First-principles data

* TlPbCuSiO4 (P2_1): r²SCAN+U volume 16.5 Å³ per atom
* Y2Bi2Te (P4/nmm): r2SCAN net moment 0.00 μB per atom